reaction Rh(EtCp)(cod)* → Rh(cyclo[C(CHCH3)CHCHCHCH])(cod)* + H* on Rh(111), cod: 1,5-cyclooctadiene by optB88-vdW//rev-vdW-DF2 (remark: the same calculation in rev-vdW-DF2 missed its lab check) => energy barrier for the surface reaction from the adsorbed initial state 0.48 eV, transition-state energy referenced to the vapour-phase reactant -1.15 eV
CH2NH2* → CHNH2* + H* on Mo(111) by RPBE//rev-vdW-DF2 => energy barrier for the surface reaction from the adsorbed initial state 0.67 eV